Calculated properties

compound & case & theory & remark & lower bound on the base-10 logarithm of the uptake rate on W(110) relative to Si₃N₄ at 150 °C & lower bound on the base-10 logarithm of the uptake rate on W(110) relative to Si₃N₄ at 250 °C & lower bound on the base-10 logarithm of the uptake rate on W(110) relative to Si₃N₄ at 350 °C & upper limit of log10 of the uptake rate on W(110) over that on Si₃N₄ at 150 °C & upper limit of log10 of the uptake rate on W(110) over that on Si₃N₄ at 250 °C & upper limit of log10 of the uptake rate on W(110) over that on Si₃N₄ at 350 °C \\
\hline
bare W(110) versus amorphous Si₃N₄ with 4.3 NH₂ and 4.3 NH per nm² & initial uptake of Mo(C6H6)2 after the inhibitor (dimethylamino)trimethylsilane (100 Pa; a full layer wherever it stays), precursor partial pressure 10 Pa & transition-state theory on optB88-vdW//r²SCAN+rVV10 (no better than guessing on published processes) & r2SCAN+rVV10 missed its lab check on sticking probabilities; first steps on ideal surfaces, not a film's selectivity; one patch of a glass that a learned potential made; the limits are for a further step that takes 1 s or no time; the slab has a lower form; this approach missed its lab check on selectivity; uptake on Si3N4 may be too low; uptake on W(110) is rough & -1.3 & -0.9 & -0.7 & 1.3 & 1.0 & 0.8 \\